## GaOs₂O₆ [P4₂/mnm, No. 136]
DFT-PBEsol results
average volume per atom: 10 Å3/atom

## PbGd₂Se₄ [I4̄2d, No. 122]
DFT-r2SCAN results
net magnetic moment μ: 0.0 μB per atom

## CaScMoO₄ [Pnma, No. 62]
r²SCAN+U results
average volume per atom: 12 Å3/atom

## CsLaO2 [P63/mmc]
DFT-HSE06 results
theoretical band gap: 4.3 eV